First-principles data

crystal	system	theory	remark	min. d(O–Ta), adsorbate O to surface Ta [Å]	largest C-O bond length change upon adsorption [Å]	largest O-H bond length change upon adsorption [Å]	largest C-H bond length change upon adsorption [Å]
methanol vapor adsorbed on unpassivated Ta(110)	associative (non-dissociative) adsorption at 0.81 nm⁻²	r²SCAN+rVV10	at best metastable, as a reacted form is lower in r2SCAN+rVV10	2.38	0.047	0.021	-0.007